{"formula": "Li2CN2 (lithium cyanamide)", "sg": "I4/mmm, tetragonal", "xc": "TASK", "calculated excess of the least direct gap over the band gap in TASK [eV]": 0.02}
{"formula": "K5Sb4", "sg": "C2/m, monoclinic", "xc": "r2SCAN+rVV10, for the best-conducting or the mean polarisation", "photon energy at which transitions between bands give an ε2 of 1 for the best-conducting or the mean polarisation [eV]": 0.43, "energy of the lowest plasmon for the best-conducting or the mean polarisation [eV]": 0.96}
{"formula": "F6NaRbSn", "sg": "Pbcn, orthorhombic", "xc": "r2SCAN+rVV10", "lowest optical vibration at Γ [cm⁻¹]": 29, "highest vibration at Γ, with the longitudinal shift [cm⁻¹]": 613}
{"formula": "Cu2GaRhO4", "sg": "R-3m", "xc": "DD-r2SCANH with spin-orbit coupling", "excess of the least direct gap over the band gap by DD-r2SCANH [eV]": 0.66}
{"formula": "HCl (hydrogen chloride)", "sg": "P63/m, hexagonal", "xc": "r2SCAN+D4", "magnetic moment [μB per atom]": 0.00}
{"formula": "B2MgNSc", "sg": "R3m, rhombohedral", "xc": "r2SCAN", "density [g/cm³]": 3.36, "energy above competing phases [meV/atom]": 122, "cohesive energy [eV/atom]": 5.48, "states at Fermi level [per eV per atom]": 0.15}
{"formula": "Ba2O6TiZr", "sg": "P4mm, tetragonal", "xc": "r2SCAN with spin-orbit coupling", "spin splitting at the valence edge in r2SCAN [meV]": 0.000, "Rashba coefficient of the valence edge in r2SCAN [eV Å]": 0.00, "spin splitting at the conduction edge in r2SCAN [meV]": 0.000, "Rashba coefficient of the conduction edge in r2SCAN [eV Å]": 0.02, "valley splitting of the valence edge in r2SCAN [meV]": 0.000}
{"formula": "RhPdSi", "sg": "P-62m", "xc": "r2SCAN", "density [g/cm³]": 9.49, "energy above competing phases [meV/atom]": 54, "cohesive energy [eV/atom]": 5.44, "states at Fermi level [per eV per atom]": 0.54}
{"formula": "NaLiCO3 (lithium sodium carbonate)", "sg": "P-62m, hexagonal", "xc": "HSE06+D3", "magnetic moment [μB per atom]": 0.00}
{"formula": "TiO(SO4)", "sg": "C2/c", "xc": "r2SCAN+D4", "formation energy [eV per atom]": -2.23, "experimental value": "TiO(SO4) (phase not stated): formation enthalpy -1637 kJ/mol (298 K)"}
{"formula": "Ca2Cd2Mg", "sg": "P4/mbm, tetragonal", "xc": "r2SCAN", "formation energy [eV per atom]": -0.26}
{"formula": "cubic Ba2BiO6Sb", "xc": "a calculation of effective masses (r2SCAN on HSE06's structure, without spin-orbit coupling)", "hole mass in the lightest direction [mₑ]": 0.68, "hole mass in the heaviest direction [mₑ]": 0.68, "holes' distance to the next band at their edge [eV]": 1.37, "electrons' least distance to the next band, among the states near their edge [eV]": 2.43, "holes' least distance to the next band, among the states near their edge [eV]": 1.27}
{"formula": "Hf2ZrTiH4", "sg": "Cmmm", "xc": "r2SCAN", "highest vibration at Γ, without the longitudinal shift [cm⁻¹]": 1368, "lowest optical vibration [cm⁻¹]": 93, "frequency of H in step with its own copies [cm⁻¹]": 1277}
{"formula": "BrClI", "sg": "P21/c, monoclinic", "xc": "r2SCAN+rVV10", "calculated band gap [eV]": 1.43}
{"formula": "As2CsNbO8", "sg": "C2/m, monoclinic", "xc": "r2SCAN+rVV10", "volume [Å³ per atom]": 17.2}
{"formula": "Cs2Ge2O7Sn2", "sg": "P-3m1, trigonal", "xc": "r2SCAN", "calculated band gap [eV]": 3.17}
{"formula": "Mo2SSe3", "sg": "P3m1, trigonal", "xc": "r2SCAN", "electronic permittivity": 12.70}
{"formula": "Ge2PbSSe2", "sg": "Cc, monoclinic", "xc": "r2SCAN+rVV10", "volume [Å³ per atom]": 24.8}
{"formula": "HfZrO4 (HZO)", "sg": "P-4m2, tetragonal", "xc": "r2SCAN", "static dielectric constant": 74.9, "experimental value": "Hf0.5Zr0.5O2 (alloy, Pca21): static permittivity 36 (10 nm film, 1 kHz, zero bias, oxygen-rich (10 s ozone dose), ferroelectric, small-signal capacitance)"}
{"formula": "AsBaPt", "sg": "P63/mmc, hexagonal", "xc": "phonons alone in r2SCAN, at 300 K", "mean free path of electrons at 300 K in r2SCAN [nm]": 2.5}
{"formula": "GeNaP", "sg": "R3m, rhombohedral", "xc": "r2SCAN", "formation energy [eV per atom]": -0.34}
{"formula": "RuSiV2", "sg": "F-43m, cubic", "xc": "r2SCAN, for the best-conducting or the mean polarisation", "energy of the lowest plasmon for the best-conducting or the mean polarisation [eV]": 20.54}
{"formula": "BiLiSe2", "sg": "P4/mmm, tetragonal", "xc": "r2SCAN+rVV10", "formation energy [eV per atom]": -0.74}
{"formula": "Li2NaO4V", "sg": "Pmn21, orthorhombic", "xc": "HSE06", "calculated least direct gap [eV]": 5.80}